First-principles data

Task: estimate the DFT-HSE06 result for C on O's site near the interface of amorphous SiO2 on amorphous InGaZnO4 (model 2) (4.0 Å into the amorphous InGaZnO4 from interface 1) (remark: one site in one model; a metastable level; the glass itself may hold the carrier; this method missed its lab check).
Answer: -1/-2 trap level above the valence band edge of amorphous InGaZnO4 2.49 eV

Task: estimate the TASK result for V_O + 2 H near the a-Al2O3/a-InGaZnO4 interface (at a depth of 0.7 Å in amorphous InGaZnO4 from interface 2) (remark: one site in one model; the glass itself may hold the carrier; the passivant doesn't stay bonded at the defect; an unsure charge correction; its depth differs with its charge; the same calculation in HSE06 missed its lab check).
Answer: +4/+2 trap level above the valence band edge of amorphous InGaZnO4 1.83 eV

Q: What does DFT-HSE06 give for O-vacancy defect near the interface of an amorphous HfO2 film on amorphous InGaZnO4 (z = 0.9 Å into a-InGaZnO4 (z = 0 at interface 2), bonding neighbors: 2 Ga, 1 Hf) (remark: one site in one model; one charge is only metastable; the glass itself may hold the carrier; a nearby site is lower; a lower state of another sort isn't counted; a lower structure may be missing; this method missed its lab check)?
A: The +2/0 trap level above the valence band edge of amorphous InGaZnO4 is 3.55 eV, the (+2/0) charge transition level below the CBM of amorphous InGaZnO4 is -0.92 eV, the +2/0 trap level above the valence band edge of amorphous HfO2 is 3.01 eV and the (+2/0) charge transition level below the CBM of amorphous HfO2 is 2.54 eV.